DFT results

BaPtHgGa2 in I-4m2 by AM05 => near-Fermi-level density of states (DOS, window half-width ≈ 0.2 eV) 0.609 states/eV per atom
Ir7Hg in Fm-3m, -1.5% biaxial strain in the (111) plane, other dimensions held by GGA-PBEsol => near-Fermi-level density of states (DOS, window half-width ≈ 0.2 eV) 0.999 states/eV per atom, E_strained − E_unstrained 17.72 meV/atom, average in-plane normal stress (+ tensile, − compressive) -13.39 GPa
TiTaFePt in F-43m, on the lattice of TiTaFeCo by GGA-PBEsol => near-Fermi-level density of states (DOS, window half-width ≈ 0.2 eV) 1.113 states/eV per atom, Fermi velocity averaged over the Fermi surface 3.528 10⁵ m/s, near-E_F spin polarization 3.06 %, elastic constant C11 312.3 GPa, elastic constant C12 356.3 GPa, elastic constant C44 81.42 GPa
LiNiC2O6 in R-3 by PBEsol+SOC => near-Fermi-level density of states (DOS, window half-width ≈ 0.2 eV) 0.440 states/eV per atom, largest on-site spin moment 0.874 μB, maximum magnitude of the site-projected orbital moment 0.063 μB
Ba2ZnSn in Imm2 by r²SCAN (remark: doubtful) => near-Fermi-level density of states (DOS, window half-width ≈ 0.2 eV) 0.725 states/eV per atom
Nb3GaN in Cmcm, -0.8% biaxial strain in the (001) plane by optB88-vdW => near-Fermi-level density of states (DOS, window half-width ≈ 0.2 eV) 0.493 states/eV per atom
Pd2ZrPb3 in Fmm2 by HSE => near-Fermi-level density of states (DOS, window half-width ≈ 0.2 eV) 0.400 states/eV per atom, modulus of rigidity (Hill average) 23.37 GPa, Hill-averaged Young's modulus 64.42 GPa, Poisson's ratio (Hill) 0.378, v_L (polycrystal) 3.210 km s⁻¹, transverse acoustic velocity v_T in polycrystalline form 1.422 km s⁻¹
NbMo2Se2Te4 in P3m1 by rev-vdW-DF2 => near-Fermi-level density of states (DOS, window half-width ≈ 0.2 eV) 0.514 states/eV per atom
RuZr2N in Immm by WC => near-Fermi-level density of states (DOS, window half-width ≈ 0.2 eV) 0.970 states/eV per atom, Fermi velocity averaged over the Fermi surface 2.527 10⁵ m/s
CuAl8 in I4/mmm, +1% biaxial strain in the (001) plane by DFT-LDA => near-Fermi-level density of states (DOS, window half-width ≈ 0.2 eV) 0.337 states/eV per atom
BSe in F-43m by r2SCAN+rVV10 => near-Fermi-level density of states (DOS, window half-width ≈ 0.2 eV) 0.791 states/eV per atom, Fermi velocity averaged over the Fermi surface 6.711 10⁵ m/s, E − E(R-3m) 1166 meV/atom
Sc2TaC2 in C2/c by r²SCAN => near-Fermi-level density of states (DOS, window half-width ≈ 0.2 eV) 0.356 states/eV per atom
Ag4Co in Ibam, +1.5% uniaxial strain along [100], other dimensions held by optB88-vdW => near-Fermi-level density of states (DOS, window half-width ≈ 0.2 eV) 0.730 states/eV per atom, near-E_F spin polarization -60.94 %, largest on-site spin moment 1.562 μB
Zr2InN MAX phase, -1.6% biaxial strain in the (0001) plane by r²SCAN => near-Fermi-level density of states (DOS, window half-width ≈ 0.2 eV) 0.384 states/eV per atom, E_strained − E_unstrained 7.080 meV/atom, average in-plane normal stress (+ tensile, − compressive) -4.314 GPa
TiZn7 in Fm-3m by rMS-RPBEl => near-Fermi-level density of states (DOS, window half-width ≈ 0.2 eV) 0.617 states/eV per atom
Mg6ZnAl in P4/mmm by GGA-PBEsol => near-Fermi-level density of states (DOS, window half-width ≈ 0.2 eV) 0.397 states/eV per atom
TiBi2FeO6 in R3 by GGA-PBEsol => near-Fermi-level density of states (DOS, window half-width ≈ 0.2 eV) 0.451 states/eV per atom, near-E_F spin polarization -99.77 %, modulus of rigidity (Hill average) 28.15 GPa, Hill-averaged Young's modulus 77.61 GPa, elastic constant C11 189.7 GPa, elastic constant C12 121.9 GPa
Hf2OBr5 in I4/mmm by GGA-PBEsol => near-Fermi-level density of states (DOS, window half-width ≈ 0.2 eV) 0.329 states/eV per atom
Ti5Mo3 in P4/mmm, -2.25% uniaxial strain along [001], other dimensions held by MS-B86bl => near-Fermi-level density of states (DOS, window half-width ≈ 0.2 eV) 1.524 states/eV per atom
Zn4NiAuGa2 in P4/mmm by HISS => near-Fermi-level density of states (DOS, window half-width ≈ 0.2 eV) 0.225 states/eV per atom
Sr3Zn4Si2 in C2/m by WC => near-Fermi-level density of states (DOS, window half-width ≈ 0.2 eV) 0.405 states/eV per atom
Ba2MnTaO6 in Fm-3m, on the lattice of Ba2YbTaO6 by r²SCAN => near-Fermi-level density of states (DOS, window half-width ≈ 0.2 eV) 0.168 states/eV per atom, near-E_F spin polarization 100 %, largest on-site spin moment 3.936 μB
CsTcBr6 in R-3m by r²SCAN => near-Fermi-level density of states (DOS, window half-width ≈ 0.2 eV) 1.225 states/eV per atom
YbPt in Pm-3m by WC (remark: doubtful: the average over energy may be far from the value at the Fermi level itself, and can even change the other way) => near-Fermi-level density of states (DOS, window half-width ≈ 0.2 eV) 9.885 states/eV per atom
YIr2Ge2 in P4/nmm by r2SCAN+rVV10 => near-Fermi-level density of states (DOS, window half-width ≈ 0.2 eV) 0.424 states/eV per atom
Ba3C in Cmme by r2SCAN+D3(BJ) => near-Fermi-level density of states (DOS, window half-width ≈ 0.2 eV) 1.317 states/eV per atom
VRhAu in I4mm by revTPSS => near-Fermi-level density of states (DOS, window half-width ≈ 0.2 eV) 0.911 states/eV per atom, Fermi velocity averaged over the Fermi surface 2.287 10⁵ m/s
Fe2GaC in P63/mmc by r2SCAN+SOC (remark: not the ground state) => near-Fermi-level density of states (DOS, window half-width ≈ 0.2 eV) 0.636 states/eV per atom, largest on-site spin moment 1.626 μB, maximum magnitude of the site-projected orbital moment 0.009 μB
Eu2AgAuAs2 in P-6m2, +3% uniaxial strain along [1-100] by GGA-PBEsol => near-Fermi-level density of states (DOS, window half-width ≈ 0.2 eV) 1.469 states/eV per atom, near-E_F spin polarization 95.99 %, largest on-site spin moment 6.573 μB, E_strained − E_unstrained 6.356 meV/atom, uniaxial stress (tension positive) 3.043 GPa
LaY2Co4Pb2 in C2/m, on the lattice of LaY2Co4Ga2 by GGA-PBEsol => near-Fermi-level density of states (DOS, window half-width ≈ 0.2 eV) 0.746 states/eV per atom, near-E_F spin polarization -5.38 %, largest on-site spin moment 0.412 μB
NiCo2Ge2 in P4/mbm, at 5 GPa by r²SCAN => near-Fermi-level density of states (DOS, window half-width ≈ 0.2 eV) 0.650 states/eV per atom
Sr2RhCdN in P4/mmm, -1% uniaxial strain along [001] by r²SCAN => near-Fermi-level density of states (DOS, window half-width ≈ 0.2 eV) 0.371 states/eV per atom, E_strained − E_unstrained 1.979 meV/atom, uniaxial stress (tension positive) -2.365 GPa